DFT results

formula & space group & case & method & remark & result \\
\hline
YbReMnSb$_2$ & P3m1 & [0001] axis strained uniaxially by -0.75% & SCAN & doubtful; 4f moments left out & electronic density of states near the Fermi level (within about 0.2 eV) 0.554 states/eV per atom; spin polarization near E$_F$ 44.85 %; maximum site-projected spin moment 3.330 Bohr magnetons \\
La$_2$In & P6$_3$/mmc & +1% biaxial strain parallel to (0001) & r2SCAN meta-GGA & - & electronic density of states near the Fermi level (within about 0.2 eV) 1.387 states/eV per atom; energy relative to the unstrained structure 1.915 meV/atom; average in-plane stress (tensile positive) 0.911 GPa \\
SnPt$_2$Se$_6$ & P$\bar{3}$m1 & - & DFT-LDA & - & electronic density of states near the Fermi level (within about 0.2 eV) 0.192 states/eV per atom \\
Ti$_3$Co$_2$NiSi$_3$ & Amm2 & +2.25% biaxial strain parallel to (001) & RPBE & - & electronic density of states near the Fermi level (within about 0.2 eV) 0.758 states/eV per atom \\
InGaNAs & R3m & [0001] axis strained uniaxially by +2% & PW91 & - & electronic density of states near the Fermi level (within about 0.2 eV) 0.122 states/eV per atom \\
Co$_3$Pd & P$\bar{6}$m2 & in the unit cell of Co$_3$Cu & r2SCAN meta-GGA & - & electronic density of states near the Fermi level (within about 0.2 eV) 0.787 states/eV per atom; average v$_F$ 3.707 10⁵ m/s; spin polarization near E$_F$ -64.53 %; maximum site-projected spin moment 1.904 Bohr magnetons \\
CaF2-type nickel disilicide & - & [001] axis strained uniaxially by +3% & r2SCAN meta-GGA & - & electronic density of states near the Fermi level (within about 0.2 eV) 0.271 states/eV per atom; average v$_F$ 6.718 10⁵ m/s; energy relative to the unstrained structure 3.265 meV/atom; applied uniaxial stress (σ > 0 for tension) 2.798 GPa \\
WGeSn & C2/m & - & DFT (PBEsol) & - & electronic density of states near the Fermi level (within about 0.2 eV) 0.345 states/eV per atom \\
Ta3Nb2N5 & Amm2 & +1% biaxial strain in the (001) plane, other dimensions held & r2SCAN meta-GGA & - & electronic density of states near the Fermi level (within about 0.2 eV) 0.036 states/eV per atom; energy relative to the unstrained structure 5.876 meV/atom; average in-plane stress (tensile positive) 8.478 GPa \\
WNiSi$_2$ & P4/mmm & - & DFT (PBE) & - & electronic density of states near the Fermi level (within about 0.2 eV) 0.460 states/eV per atom; average v$_F$ 4.801 10⁵ m/s \\
IrCu$_2$Al$_3$ & Fmm2 & - & DFT (PBEsol) & - & electronic density of states near the Fermi level (within about 0.2 eV) 0.327 states/eV per atom \\
Ba2MnFeO6 & P4/mmm & +3% biaxial strain in the (001) plane & DFT-LDA & - & electronic density of states near the Fermi level (within about 0.2 eV) 0.415 states/eV per atom; spin polarization near E$_F$ 52.16 %; maximum site-projected spin moment 2.741 Bohr magnetons \\